First-principles data

Formula, Symmetry, System, Functional, Lattice constant a [Å], Lattice constant b [Å], Lattice constant c [Å], Mean distance from the doped site to its 6 nearest neighbours [Å], Change in volume per atom [%]
Ti4HfN5, "C2/m, no. 12", "S-for-N substitution (next to 1 Hf and 5 Ti), 1 in 15", PBEsol, 10.16, 3.059, 7.500, 2.350, 3.705